Calculated properties

Calculations on a Ga atom (bonded to 4 O and 1 H; to 5 O without the defect; 1.79 Å from the defect) at an O vacancy holding two H (charge 0; as two H on metals; the missing O was bonded to 3 Ga and 1 Zn; nearest metals Ga at 1.7 Å, Ga at 2.0 Å, Ga at 2.4 Å, Zn at 2.7 Å and Ga at 3.5 Å) in amorphous 1:4:1 indium-gallium-zinc oxide with r2SCAN (remark: such values missed their lab check; a learned potential made the glass) yield a quadrupole coupling C_Q of ⁷¹Ga of 12.7 MHz and a field-gradient asymmetry η of 0.28. With r2SCAN, we obtain for a Ga atom (bonded to 4 O at 1.83 to 1.89 Å) in a-GaZnO (Ga:Zn = 5:1) (pristine, quenched model 6) (remark: such values missed their lab check; a learned potential made the glass) a quadrupole coupling C_Q of ⁷¹Ga of 27.2 MHz and a field-gradient asymmetry η of 0.44. Calculations on a Ga atom (bonded to 4 O at 1.83 to 1.94 Å) in a-InGaO (In:Ga = 2:1) (pristine, quenched model 7) with r2SCAN (remark: such values missed their lab check; a learned potential made the glass) yield a quadrupole coupling C_Q of ⁷¹Ga of 29.4 MHz and a field-gradient asymmetry η of 0.76. With LAK on r2SCAN geometries, we obtain for a Ga atom (bonded to 4 O; 3.57 Å from the defect) at an O vacancy holding two H (charge +2; as one H on metal and a hydroxyl; the missing O was bonded to 2 In and 2 Ga; nearest metals Ga at 1.7 Å, In at 2.3 Å, In at 2.4 Å, Ga at 2.6 Å and In at 3.5 Å) in amorphous 3:2:1 indium-gallium-zinc oxide (remark: such values missed their lab check; a learned potential made the glass) a quadrupole coupling C_Q of ⁷¹Ga of 17.4 MHz. With HSE06 on r2SCAN geometries, we obtain for a Ga atom (bonded to 4 O; 3.52 Å from the defect) at an O vacancy holding two H (charge +2; as one H on metal and a hydroxyl; the missing O was bonded to 2 Ga; nearest metals Ga at 1.8 Å, Ga at 2.0 Å, Ga at 2.7 Å, In at 3.3 Å and In at 3.5 Å) in amorphous In-Ga oxide (In:Ga = 1:2) (remark: such values missed their lab check; a learned potential made the glass) a quadrupole coupling C_Q of ⁷¹Ga of 19.6 MHz. With r2SCAN, we obtain for a Ga atom (bonded to 5 O at 1.85 to 2.20 Å) in a-InGaO (In:Ga = 1:1) (pristine, quenched model 6) (remark: such values missed their lab check; a learned potential made the glass) a quadrupole coupling C_Q of ⁷¹Ga of 22.0 MHz and a field-gradient asymmetry η of 0.34. Calculations on a Ga atom (bonded to 5 O; 3.98 Å from the defect) at interstitial H (charge -1; as H on metal; nearest metals Ga at 1.5 Å, Ga at 2.6 Å, Ga at 2.6 Å, Ga at 2.7 Å and Ga at 3.4 Å) in Ga₂O₃ in the amorphous state with HSE06 on r2SCAN geometries (remark: such values missed their lab check; a learned potential made the glass; usually not the lowest form at this charge) yield a quadrupole coupling C_Q of ⁷¹Ga of -19.9 MHz. With LAK on r2SCAN geometries, we obtain for a Ga atom (bonded to 4 O; 2.69 Å from the defect) at interstitial H (charge -1; as H on metal; nearest metals Zn at 1.6 Å, Zn at 1.6 Å, Ga at 2.7 Å, Ga at 3.0 Å and Ga at 3.4 Å) in a-GaZnO (Ga:Zn = 1:1) (remark: such values missed their lab check; a learned potential made the glass; usually not the lowest form at this charge; includes a lasting rearrangement of the glass) a quadrupole coupling C_Q of ⁷¹Ga of 13.2 MHz. Calculations on a Ga atom (bonded to 4 O at 1.81 to 1.98 Å) in a-InGaO (In:Ga = 1:5) (pristine, quenched model 3) with r2SCAN (remark: such values missed their lab check; a learned potential made the glass) yield a quadrupole coupling C_Q of ⁷¹Ga of -24.5 MHz and a field-gradient asymmetry η of 0.80. Calculations on a Ga atom (bonded to 4 O at 1.83 to 1.89 Å) (the higher in coupling of 2 such) in amorphous Ga-Zn oxide (Ga:Zn = 2:1) (defect-free, quenched sample 6) with r2SCAN (remark: such values missed their lab check; a learned potential made the glass) yield a quadrupole coupling C_Q of ⁷¹Ga of 12.0 MHz and a field-gradient asymmetry η of 0.89. Calculations on a Ga atom (neighbours O at 1.83, 1.84 and 1.90 Å; H at 1.61 Å; nearest metal Zn at 2.99 Å; 1.61 Å from the defect) at an O vacancy holding one H (charge +1; as H on metal; the missing O was bonded to 2 Ga and 2 Zn; nearest metals Zn at 1.8 Å, Ga at 1.9 Å, Ga at 2.4 Å, Zn at 2.4 Å and Ga at 3.5 Å) in amorphous In-Ga-Zn oxide (In:Ga:Zn = 1:3:6) with HSE06 on r2SCAN geometries (remark: such values missed their lab check; a learned potential made the glass) yield a quadrupole coupling C_Q of ⁷¹Ga of 15.0 MHz and a field-gradient asymmetry η of 0.05. Calculations on a Ga atom (bonded to 5 O; 3.93 Å from the defect) at an O vacancy with one H 2.3 Å away (charge +1; as H on metal; the missing O was bonded to 1 In, 1 Ga and 1 Zn; the metals nearest to the vacant site are In at 2.1 Å, Zn at 2.4 Å, Ga at 3.3 Å, In at 3.5 Å and Zn at 3.7 Å) in low-density a-InGaZnO₄ model with ρ = 5.24 g·cm⁻³ with HSE06 on r2SCAN geometries (remark: such values missed their lab check; a learned potential made the glass; includes a lasting rearrangement of the glass) yield a quadrupole coupling C_Q of ⁷¹Ga of 18.1 MHz. With LAK on r2SCAN geometries, we obtain for a Ga atom (bonded to 4 O; 3.82 Å from the defect) at an O vacancy holding one H (charge +1; as H on metal; the missing O was bonded to 1 In and 2 Zn; nearest metals Zn at 1.8 Å, In at 2.0 Å, Zn at 2.6 Å, Zn at 3.4 Å and Zn at 3.4 Å) in amorphous 2:1:3 indium-gallium-zinc oxide (remark: such values missed their lab check; a learned potential made the glass) a quadrupole coupling C_Q of ⁷¹Ga of -11.7 MHz. Calculations on a Ga atom (bonded to 4 O; 2.73 Å from the defect) at interstitial H (charge +1; as a hydroxyl; nearest metals In at 2.6 Å, In at 2.6 Å, In at 2.6 Å, Ga at 2.7 Å and In at 2.8 Å) in amorphous In-Ga-Zn oxide (In:Ga:Zn = 3:1:1) with HSE06 on r2SCAN geometries (remark: such values missed their lab check; a learned potential made the glass; includes a lasting rearrangement of the glass) yield a quadrupole coupling C_Q of ⁷¹Ga of 25.3 MHz. Calculations on a Ga atom (bonded to 4 O; 3.46 Å from the defect) at an O vacancy (charge 0; the missing O was bonded to 2 Ga and 2 Zn; nearest metals Ga at 1.5 Å, Zn at 1.5 Å, Ga at 1.9 Å, Zn at 2.9 Å and Ga at 3.5 Å) in a-GaZnO (Ga:Zn = 1:2) with HSE06 on r2SCAN geometries (remark: such values missed their lab check; a learned potential made the glass) yield a quadrupole coupling C_Q of ⁷¹Ga of 14.0 MHz. With r2SCAN, we obtain for a Ga atom (bonded to 5 O at 1.83 to 2.05 Å) in amorphous 1:2:1 indium-gallium-zinc oxide (pristine, quenched model 5) (remark: such values missed their lab check; a learned potential made the glass) a quadrupole coupling C_Q of ⁷¹Ga of -20.5 MHz and a field-gradient asymmetry η of 0.41. With HSE06 on r2SCAN geometries, we obtain for a Ga atom (bonded to 4 O; 3.75 Å from the defect) at an O vacancy holding one H (charge +1; as H on metal; the missing O was bonded to 2 Ga and 1 Zn; nearest metals Ga at 1.7 Å, Zn at 2.1 Å, Ga at 2.4 Å, Zn at 3.5 Å and Zn at 3.6 Å) in amorphous In-Ga-Zn oxide (In:Ga:Zn = 1:1:2) (remark: such values missed their lab check; a learned potential made the glass) a quadrupole coupling C_Q of ⁷¹Ga of -9.8 MHz. Calculations on a Ga atom (bonded to 5 O; 3.53 Å from the defect) at an O vacancy holding one H (charge +1; as H on metal; the missing O was bonded to 2 In and 2 Zn; nearest metals In at 1.9 Å, Zn at 2.0 Å, Zn at 2.4 Å, In at 2.6 Å and Ga at 3.5 Å) in amorphous 5:1:3 indium-gallium-zinc oxide with LAK on r2SCAN geometries (remark: such values missed their lab check; a learned potential made the glass; the sign means little, as η is near 1) yield a quadrupole coupling C_Q of ⁷¹Ga of -12.1 MHz. Calculations on a Ga atom (neighbours O at 1.86, 1.91, 1.94 and 2.26 Å; H at 1.68 Å; nearest metal Zn at 3.02 Å; 1.68 Å from the defect) at an O vacancy with one H 5.5 Å away (charge +1; as H on metal; the missing O was bonded to 1 In and 2 Ga; the metals nearest to the vacant site are Ga at 1.8 Å, Ga at 2.1 Å, In at 2.3 Å, Ga at 2.8 Å and Ga at 3.3 Å) in amorphous In-Ga-Zn oxide (In:Ga:Zn = 2:3:1) with r2SCAN (remark: such values missed their lab check; a learned potential made the glass) yield a quadrupole coupling C_Q of ⁷¹Ga of -24.3 MHz and a field-gradient asymmetry η of 0.52. With HSE06 on r2SCAN geometries, we obtain for a Ga atom (bonded to 5 O at 1.82 to 2.02 Å) in amorphous In-Ga oxide (In:Ga = 3:1) (defect-free, quenched sample 8) (remark: such values missed their lab check; a learned potential made the glass; the sign means little, as η is near 1) a quadrupole coupling C_Q of ⁷¹Ga of 5.2 MHz.